The tantalum–nitrogen complex ($\mathrm{Ta_{Hf}}$–$\mathrm{N_{O}}$) in m-HfO$_{2}$ was studied in r2SCAN (remark: the host may rearrange around N_O–Ta_Hf(+5)), where its metastable ε(5+/4+) − E$_{v}$ equals 0.29 eV.